r²SCAN gives monoclinic magnesium vanadium nitride (Mg$_2$VN$_3$) in Cc a formation energy of -1.11 eV/atom. r²SCAN gives ScTaO4 in Pbcn a bulk modulus K of 219 GPa. r²SCAN gives orthorhombic Fe-Ni compound Fe$_7$Ni$_5$ in Cmmm (elements: metals) an energy cost of the most favourable interchange of two atoms of different species of 0.01 eV. r²SCAN gives cubic Hf-Co-Sn compound HfCoSn in F-43m (no spin) a formation energy of -0.32 eV/atom.